DFT results

HfZr$_{2}$WC$_{4}$ [No. 194] by DFT (r2SCAN) -> formation energy -0.80 eV/atom